Simulation summary

| Crystal | Symmetry | Case | Method | Isomer shift against InSb (Sb) [mm/s] | Quadrupole coupling (Sb) [mm/s] | Field gradient Vzz (Sb) [×10²¹ V/m²] | Field gradient's asymmetry (Sb) |
|---|---|---|---|---|---|---|---|
| Sb2O2Se | I4/mmm | 121Sb Mössbauer spectrum | r²SCAN | -8.36 | 3.65 | -8.34 | 0.00 |